First-principles data

compound	space group	case	theory	remark	result
Li₂UTe₃	C2/m	-	r2SCAN	-	net magnetization 0.33 μ_B/atom
chalcopyrite ZnGeAs₂	I4̄2d	Bi_As center, 1 out of 16	LDA	doubtful: it includes the strain energy of another functional's geometry	substitutional energy 0.98 eV
Ir₃Si	I4/mcm	-	optB88-vdW	-	density of states N(E) averaged over approximately E_F ± 0.4 eV 0.584 states/eV per atom
RuInO₄	P2/c	(001) surface plane, 5.2 Å thick film	r2SCAN	not the ground state	computed bandgap energy 0.25 eV
Ti₂ZnSn	P4/mmm	-	r2SCAN	-	density of states N(E) averaged over approximately E_F ± 0.4 eV 0.713 states/eV per atom
Y₂IrNi	Fm3̄m	(110) surface plane, 4.8 Å thick film	MACE-MPA-0 (machine-learned potential)	-	E_surf 0.95 J m-2
FrCuAs	C2/m	-	PBEsol	-	Debye temperature from elastic constants 138.2 K
W₂V₂S₇Se	Cm	neutral Va_V center (site 1 of 2), calculated in a cell of 24 atoms	r2SCAN	doubtful: the cell, or its vacuum, may be too small for this result	density of states N(E) averaged over approximately E_F ± 0.4 eV 0.189 states/eV per atom; spin polarization near the Fermi level 22.56 %; net spin magnetization integrated over the cell 1.05 μ_B; maximum site-projected spin moment 0.638 μ_B
SrTiN₂	P4/nmm	(100) surface plane, 5.8 Å thick film	SevenNet-0 (machine-learned potential)	-	E_surf 1.06 J m-2
Sr2NiO3Cl	-	(100) film, about 8 Å thick, with Mn for the outermost Ni	HSE06	-	ionization potential 4.86 eV
BPSe₄	I4̄	(100) surface plane, 5.6 Å thick film	TM	-	E_surf 0.33 J m-2
Hf₃ZrS₇Se	Pm	neutral Va_S center (site 1 of 7), calculated in a cell of 24 atoms	HSE06+D3(BJ)	-	maximum site-projected spin moment 0.049 μ_B